TASK gives the Nb-Mn-Fe-Al compound NbMnFeAl [F-43m] a density of electronic states g(E) within roughly 0.2 eV on either side of the Fermi level of 0.295 states/eV per atom, a ⟨vF⟩ of 4.029 10⁵ m/s, a spin polarisation near the Fermi level of 25.29 % and a highest spin magnetic moment among all atomic sites of 3.456 μ_B.